formula; space group; case; theory; remark; result
Si2N2O; Cmc21; N on O's site next to interstitial H, charge 0, Cs symmetry, atom: the defect's N, with 1 H and 2 Si as neighbours; r2SCAN; -; "on-site force constant (stiffest axis, with all other atoms held) 55.3 eV/Å²; on-site force constant (middle axis, with all other atoms held) 49.9 eV/Å²; on-site force constant (softest axis, with all other atoms held) 5.05 eV/Å²"
amorphous In-Ga-Zn oxide (In:Ga:Zn = 3:1:2); -; "O atom (bonded to 2 In and 1 Zn; 3.31 Å from the defect) at interstitial H (charge -1; as a hydroxyl; nearest metals Ga at 2.4 Å, In at 2.6 Å, In at 2.7 Å, Zn at 3.3 Å and In at 3.6 Å)"; HSE06 on r²SCAN geometries; "such values missed their lab check; a learned potential made the glass; it may ionize in a larger cell; metals trap two of the electrons, and in HSE06 such forms are almost never as stable as charge +1"; quadrupole coupling C_Q of ¹⁷O 4.49 MHz
Cu2O; Pn-3m; interstitial Sn, in the lowest form on its migration path; r2SCAN; "a rival form or path lies close; not checked against measurements"; "relaxation volume (charge +2, Fermi level at the valence band top) 21.0 Å³; relaxation volume (charge +2, Fermi level at the conduction band bottom) 26.9 Å³"
the Al adatom on Al/Ru-terminated Os2Al3-type Ru2Al3(110); -; ideal cut; RPBE; "the same calculation in r2SCAN missed its lab check on pure metals' adatoms; a lower path may exist; this ideal face wouldn't be stable in equilibrium; uses lower magnetic states in which it wasn't relaxed"; migration barrier (across [-110]) 2.23 eV
V_O + 2 H near the a-HfO₂/a-InGaZn₄O₇ interface; -; distance from interface 1 into the amorphous InGaZn₄O₇: 6.7 Å; HSE06; "one site in one model; a lower structure may be missing; the passivant doesn't stay bonded at the defect; includes a wider rearrangement of the stack; not checked against measurements"; "binding energy (positive if bound) relative to 2 free H atoms (Fermi level at the VBM of amorphous InGaZn4O7) 9.27 eV; binding energy (positive if bound) relative to 2 free H atoms (Fermi level at mid-gap of amorphous InGaZn4O7) 6.80 eV; binding energy (positive if bound) relative to 2 free H atoms (Fermi level at the CBM of amorphous InGaZn4O7) 4.32 eV"
indium gallium oxide (amorphous, 1 In per 2 Ga); -; "In atom (with a share of the trapped electrons; neighbours O at 2.08, 2.13 and 2.26 Å; nearest metal Ga at 2.59 Å; 3.59 Å from the defect) at interstitial H (charge -1; as a hydroxyl; nearest metals In at 2.6 Å, In at 2.7 Å, Ga at 2.9 Å, Ga at 3.0 Å and Ga at 3.2 Å)"; r2SCAN; "not checked against measurements; a learned potential made the glass; metals trap two of the electrons, and in HSE06 such forms are almost never as stable as charge +1; includes a lasting rearrangement of the glass; without the cell's charged background, about 0.2 eV higher per unit of positive charge; with the core hole its sign may differ"; "initial-state In 1s binding-energy shift (relative to its element's mean in the defect-free film) -0.20 eV; initial-state In 1s binding-energy shift (relative to the same atom without the defect) 0.39 eV"
elemental silicon-I; -; (C_{Si}–Zn_{Si}) defect complex, total spin moment of 2 μB in the 0 charge state and 1 μB in the -1 charge state; r2SCAN; "the spin is unsure; depends on the cell's size; such energies were too low in their lab check"; "vertical photoionization energy (electron release from charge -1) 0.67 eV; vertical emission energy if radiative (hole capture at charge -1) 0.10 eV"
tungsten silicide; I4/mmm, #139; Na_{Si}; RPBE on r²SCAN geometries; "not checked against measurements; may not be converged with the cell's size"; solution energy (against bulk Na and bulk Si) 3.36 eV
amorphous SiO₂ surface with an OH density of 4.1 nm⁻²; -; etch step (*O)3SiF + HCl(g) → (*O)2SiClF + *OH (HCl breaking the Si-O back bond), reactant-state bonds at one Si centre: r(Si–F) = 1.58 Å, r(Si–O) = 1.60/1.61/1.63 Å, cell area = 1.45 nm²; ωB97M-V//r²SCAN+rVV10 with a CCSD(T) cluster correction; "not checked against measurements; one patch of a glass that a learned potential made; one site of one small amorphous model; the reference surface relaxed to a lower form; the surface is metastable, as it has a lower form"; "adsorption energy before reaction (negative if bound) -0.26 eV; reaction energy (from the separated reactants to the product) -0.62 eV"
nitrogen-on-oxygen substitutional defect in Ga₂O₃ (amorphous); -; at an O site with original Ga–O bond lengths of 1.86, 1.90 and 1.92 Å; HSE06; "a learned potential made the glass; not checked against measurements, and a related check on crystals missed; a single hole may be bound too weakly; one site in one model"; "transition level below conduction band (+1/0) 1.31 eV; transition level below conduction band (0/-1) 1.55 eV; transition level above valence band (+1/0) 1.96 eV; transition level above valence band (0/-1) 1.72 eV"
4H-carborundum; P6₃mc, #186; Mn_{Si}, 4H polytype, charge -1, spin 2, on the quasi-cubic site of Si, about Cs symmetry, nucleus: Si with 4 C at 1.83 to 1.90 Å, 3.09 Å from the atom with the most spin, mean of 2 alike, the lower in isotropic coupling's size of 2 such; r²SCAN on HSE06 geometries; the isotropic part lacks core polarization; "isotropic ²⁹Si hyperfine coupling a -6.80 MHz; axial ²⁹Si hyperfine coupling b (A∥ = a + 2b) -0.56 MHz"
amorphous In-Ga-Zn oxide (In:Ga:Zn = 4:1:1); -; "O atom (bonded to 3 In; 3.60 Å from the defect) at an O vacancy (charge +2; the missing O was bonded to 3 In and 1 Zn; nearest metals In at 2.3 Å, In at 2.4 Å, In at 2.4 Å, Zn at 2.7 Å and Ga at 3.6 Å)"; LAK on r²SCAN geometries; "such values missed their lab check; a learned potential made the glass; includes a lasting rearrangement of the glass"; quadrupole coupling C_Q of ¹⁷O 4.96 MHz
amorphous WO3 with 4.1 OH per nm² (a model of tungsten's native oxide); -; "reaction O-H* + Ru(EtCp)2 → O-Ru(EtCp)* + EtCpH (Ru(EtCp)2 = bis(ethylcyclopentadienyl)ruthenium) at a full inhibitor layer of acetic acid (bound by AcOH + OH* → C2H3O2* + H2O; 3.4 per nm²), less one molecule per cell,, 1.46 nm² cell"; HSE06-D3(BJ)//r²SCAN+rVV10; "not checked against measurements; from a constrained structure, not a true saddle; its electronic state is in doubt; one patch of a glass that a learned potential made"; activation barrier (from the adsorbed state) 1.70 eV
free-standing (111) slab of polar orthorhombic (Pca21) ZrO₂ with 8 cation layers; -; polar axis ∥ c, surface O-to-F exchange (2 F per O) at a coverage of 4 exchanged O per 46 Å² on each face; r²SCAN+rVV10; not checked against measurements; "spacing between cation layers 1 and 2 (counted from the polarization's positive face) 3.166 Å; spacing between cation layers 2 and 3 (counted from the polarization's positive face) 2.972 Å; spacing between cation layers 3 and 4 (counted from the polarization's positive face) 2.982 Å; spacing between cation layers 4 and 5 (counted from the polarization's positive face) 2.989 Å; spacing between cation layers 5 and 6 (counted from the polarization's positive face) 2.988 Å; spacing between cation layers 6 and 7 (counted from the polarization's positive face) 2.988 Å"
diamond-cubic germanium; -; (V_{Ge}–V_{Ge}) defect complex, at the measured lattice, charge -3, spin 1/2, about C1 symmetry, nucleus: Ge with 3 Ge at 2.48 to 2.52 Å, 3.29 Å from the atom with the most spin; DD-PBE0 on HSE06 geometries; "probably depends on the cell's size; sensitive to the k-mesh; the isotropic part lacks core polarization"; "isotropic ⁷³Ge hyperfine coupling a -61.8 MHz; axial ⁷³Ge hyperfine coupling b (A∥ = a + 2b) -3.04 MHz"
AlN(0001), with NH2 on three in four of the top Al atoms and NH3 on the rest, carrying the product of N-H* + Ru(EtCp)2 → N-Ru(EtCp)* + EtCpH; -; reaction Ru(EtCp)* + H2 → RuH* + EtCpH, surface cell area 1.00 nm²; r²SCAN+rVV10; "a structure isn't fully relaxed; the polar slab has an unscreened field; the precursor's own reaction is doubtful; the reference surface relaxed to a lower form"; length of the new Ru-H bond in the product 1.64 Å
pristine Mo(110); -; "Cl atom (in AlCl; bonded to Al) of reacted AlCl3 (split into AlCl (on Mo) and 2 × Cl (on Mo)), adsorbed at a surface density of 0.89 × 10¹⁴ per cm²"; RPBE ΔSCF on r²SCAN+rVV10 geometries; "not checked against measurements; other products may be lower; a charge-transfer final state, so the main line may lie higher"; core-level Cl 2p3/2 binding-energy shift (relative to Cl bonded to Al in gaseous AlCl3, after adding the adsorbate-free surface's work function) -3.14 eV
chlorine-on-oxygen substitutional defect in In₂O₃ (amorphous); -; O site, host d(O–In) = 2.09, 2.14, 2.21, 2.27 Å, EF = E_CBM, μ = ½E(Cl₂) and ½E(O₂); HSE06 (relaxed in HSE06); "a learned potential made the glass; not checked against measurements; one site in one model; includes a lasting rearrangement of the glass"; formation energy (charge -1) 3.42 eV
stack of two antiparallel HfSe₂ monolayers slipping from the AbC AcB to the AbC BaC stacking sequence; -; +4% equibiaxial strain, bottom-up stacking notation, uppercase anions; optB86b-vdW; "not checked against measurements; sensitive to the choice of valence shells"; "interlayer binding energy 19.54 meV/Å²; sliding barrier 14.13 meV per unit cell; sliding barrier per area 1.085 meV/Å²; peak interlayer shear stress 244 MPa"
Gd,Ti-codoped t-Hf₀.₅Zr₀.₅O₂ (P42/nmc) with 6.25% Gd and 3.12% Ti on the cation sublattice and 1.56% of O sites vacant for charge compensation; -; zero pressure, one Zr₁₅Hf₁₄Gd₂TiO₆₃ SQS; r²SCAN+rVV10; not checked against measurements; "shortest edge of the pseudocubic cell 5.087 Å; middle edge of the pseudocubic cell 5.088 Å; longest edge of the pseudocubic cell 5.167 Å"
amorphous phase of In-Ga-Zn-O with 3:1:1 cation stoichiometry; -; "O atom (bonded to 2 In and 1 Ga; 3.79 Å from the defect) at interstitial H (charge +1; as a hydroxyl; nearest metals In at 2.5 Å, In at 2.8 Å, In at 2.9 Å, In at 3.1 Å and In at 3.1 Å)"; HSE06 on r²SCAN geometries; "such values missed their lab check; a learned potential made the glass"; quadrupole coupling C_Q of ¹⁷O 4.86 MHz
gaseous RhCl2(OH)⁻; -; doublet, anion of: dichloro(hydroxo)rhodium; ωB97X-D3(BJ); -; "shortest Rh-Cl distance (center to ligand) 2.280 Å; longest Rh-Cl distance (center to ligand) 2.318 Å; Rh-O distance 1.894 Å; Cl-Rh-Cl angle 103 degrees; smallest Cl-Rh-O angle 90 degrees; largest Cl-Rh-O angle 168 degrees"
interstitially incorporated Ru in amorphous Ga₂O₃; -; EF − E_VBM = Eg/2; DD-PBE0 on r²SCAN geometries; "not checked against measurements; a learned potential made the glass"; most stable charge state 3 e
glassy Si₄O₅N₂; -; reaction Si-N + NH3 → Si-NH2 + H-N of one molecule with one Si-N bond, for one representative 1.71 Å Si–N bond, attacked Si coordinated by 4 N, leaving N by 3 Si, at 113° and 129° to the breaking bond; transition-state theory on r²SCAN+rVV10; "not checked against measurements; a learned potential made the glass; other bonds change too; may be several orders of magnitude too high; includes the molecule's move from another atom, where it may react more easily; rough, as the saddle's unstable mode wasn't resolved; the attacked bond doesn't fully break; no tunnelling or back reaction"; log10 of the rate constant in s⁻¹ (once the molecule is beside the bond, 25 °C) -8.4